First-principles data

Formula & Space group & Method & Remark & ΔE$_f$ [eV atom⁻¹] \\
\hline
VHfCN & I$\bar{4}$m2 & GGA-PBEsol & - & -1.09 \\
antimony arsenide & Pm$\bar{3}$m & GGA-PBEsol & - & 0.27 \\
In$_6$Te$_7$ & P2$_1$/m & rSCAN & doubtful: it includes the strain energy of another functional's geometry & -0.36 \\
Ba$_3$HfTi$_2$O$_9$ & Amm2 & MACE-MPA-0 (machine-learned potential) & - & -3.33 \\
LiMnNbO$_4$ & P4$_3$22 & revPBE & doubtful: it includes the strain energy of another functional's geometry & -2.13 \\
KAs4O6Br & P6/mmm & DFT-LDA & doubtful: it includes the strain energy of another functional's geometry & -1.40 \\
Pb$_2$SSe & P4/mmm & rSCAN & - & -0.68 \\
GaAlPSb & I$\bar{4}$m2 & PET-OMAD-S (machine-learned potential) & - & -0.24 \\
GaB$_2$N$_2$P & Imm2 & PET-OMAD-S (machine-learned potential) & doubtful: it relaxed to a cell whose proportions differ from the given one's by over 8% & -0.63 \\
Mn6ZnSi4 & R-3m & GGA-PBE & - & -0.15 \\
Hf$_2$N$_2$ClBr & Pmm2 & GGA-PBE & doubtful: it includes the strain energy of another functional's geometry & -1.80 \\
GeY$_2$O$_4$ & I4/mmm & DFT-LDA & doubtful: it includes the strain energy of another functional's geometry & -2.61 \\
Ti$_2$PdNiSi$_2$ & P2$_1$/m & WC & doubtful: it includes the strain energy of another functional's geometry & -0.89 \\
lithium selenogallate & R3m & AM05 & doubtful: it includes the strain energy of another functional's geometry & -0.78 \\
In$_3$GaBr$_3$ & Pm$\bar{3}$m & PET-OMat-S (machine-learned potential) & - & -0.55 \\
BaSrZr$_2$O$_6$ & Cmmm & SevenNet-0+D3(BJ) (machine-learned potential) & - & -3.34 \\